## trigonal ordered Cd0.75Hg0.25Se0.25S0.25Te0.5 (P3m1)
PBE0 results
calculated band gap: 1.14 eV